Calculated properties

Re2O4Cl5 (space group P1) | r2SCAN+rVV10 | elastic constant (C24) -3.1 GPa | elastic constant (C25) -1.8 GPa | elastic constant (C26) -0.1 GPa | elastic constant (C34) 0.1 GPa | elastic constant (C35) -1.2 GPa | elastic constant (C36) -1.2 GPa
CuMgO₂ (space group I4₁/amd) | HSE06 | theoretical band gap 3.05 eV
Hf<sub>2</sub>Ni<sub>9</sub>Y (space group R-3m, rhombohedral) | r2SCAN | states at Fermi level with spin-orbit coupling 0.77 per eV per atom | cohesive energy with spin-orbit coupling 5.18 eV/atom
CoGa<sub>2</sub>Mn (space group P4/mmm, tetragonal) | r2SCAN | quadrupole coupling size (Co) 9.59 MHz | highest NQR line (Co) 2.06 MHz | field gradient Vzz (Ga) -1.37 ×10²¹ V/m² | field gradient's asymmetry (Ga) 0.00 | quadrupole coupling size (Ga) 5.67 MHz | highest NQR line (Ga) 2.83 MHz